{"compound": "InTaP2O8", "space_group": "C2/m", "method": "r2SCAN", "CBM effective mass [m_e]": 1.33}
{"compound": "In1 Si1 Te3", "system": "sheet, in-plane ε_xx = ε_yy = -1.5%", "method": "HSE06", "CBM effective mass [m_e]": 0.34}
{"compound": "Pb5HgSSe5", "space_group": "R3", "method": "r2SCAN", "CBM effective mass [m_e]": 0.51}
{"compound": "Hf1 O8 Zr3", "space_group": "R-3m, rhombohedral", "method": "r2SCAN", "CBM effective mass [m_e]": 0.94}
{"compound": "PZT 50/50", "space_group": "P4/mmm, tetragonal", "method": "revTPSS", "remark": "doubtful", "CBM effective mass [m_e]": 0.76}
{"compound": "Ga2 O6 Sn1 Zn1", "space_group": "R3, rhombohedral", "system": "uniaxial ε_[11-20] = +3%, ε_⊥ = 0", "method": "PBEsol", "CBM effective mass [m_e]": 0.18}
{"compound": "Mg1 Te2 Zn1", "space_group": "Pm, monoclinic", "method": "optPBE-vdW", "CBM effective mass [m_e]": 0.14}
{"compound": "sodium uranate(V)", "space_group": "Pm-3m, cubic", "method": "TASK", "remark": "doubtful", "CBM effective mass [m_e]": 2.57}
{"compound": "In2Mg2O5", "space_group": "P-3m1", "method": "rev-vdW-DF2", "CBM effective mass [m_e]": 0.26}
{"compound": "Ge1 S7 Sb4", "space_group": "P-3m1, trigonal", "system": "(0001) plane strained biaxially by +0.75%", "method": "r2SCAN+rVV10", "CBM effective mass [m_e]": 0.23}
{"compound": "Y2Pt2O5", "space_group": "P42/m", "method": "r2SCAN", "CBM effective mass [m_e]": 1.35}
{"compound": "RbTiPO5", "space_group": "Pna21", "method": "PBEsol", "remark": "doubtful", "CBM effective mass [m_e]": 2.28}
{"compound": "Cs1 Hg1 N3 O6", "space_group": "R3, rhombohedral", "system": "(0001) plane strained biaxially by -1.5%", "method": "HSE06", "remark": "doubtful: two programs disagree under PBEsol", "CBM effective mass [m_e]": 0.44}
{"compound": "cesium sodium scandium chloride double perovskite", "space_group": "Fm-3m, cubic", "system": "+2% biaxial strain in (001), no Poisson relaxation", "method": "mBEEF", "remark": "doubtful: the result may have an error that comes from the set-up or the analysis", "CBM effective mass [m_e]": 4.41}
{"compound": "Al1 B4 N5", "space_group": "Imm2, orthorhombic", "method": "r2SCAN", "remark": "doubtful", "CBM effective mass [m_e]": 0.40}
{"compound": "Cd3 K1 Li1 O4", "space_group": "Cm, monoclinic", "system": "constrained to the KLiZn3O4 lattice", "method": "PBEsol", "CBM effective mass [m_e]": 0.25}
{"compound": "C6H4ClNO", "space_group": "P21", "method": "mTASK", "remark": "doubtful", "CBM effective mass [m_e]": 4.86}
{"compound": "CH4N2O", "space_group": "Pnma, orthorhombic", "method": "r2SCAN+D3(BJ)-ATM+SOC", "CBM effective mass [m_e]": 0.91}
{"compound": "Ba3 O1 P2 Zn1", "space_group": "P4/mmm, tetragonal", "method": "PBEsol+U", "CBM effective mass [m_e]": 0.45}
{"compound": "Cu7 Li1 O4", "space_group": "C2/m, monoclinic", "method": "vdW-DF-cx", "CBM effective mass [m_e]": 1.96}
{"compound": "Ca1 Cl6 Li2 Pb1", "space_group": "R3, rhombohedral", "method": "WC", "CBM effective mass [m_e]": 1.16}
{"compound": "Ga2 Se4 Te1", "space_group": "I4/m, tetragonal", "system": "+2% strain applied along the [001] axis", "method": "PBEsol", "CBM effective mass [m_e]": 0.19}
{"compound": "C12H14Cl2N2O8", "space_group": "P-1, triclinic", "method": "r2SCAN+D3(BJ)", "remark": "doubtful", "CBM effective mass [m_e]": 2.22}
{"compound": "Al4 Ga1 N1 P4", "space_group": "Imm2, orthorhombic", "system": "uniaxial ε_[001] = +2%, ε_⊥ = 0", "method": "PBEsol", "CBM effective mass [m_e]": 0.18}